Calculated properties

Q: What does LDA give for orthorhombic InGa3Al2N6 [No. 21] (ε_biax = -2% in the (001) plane)?
A: The energy relative to the unstrained cell is 7.553 meV/atom and the mean in-plane stress, positive in tension is -5.416 GPa.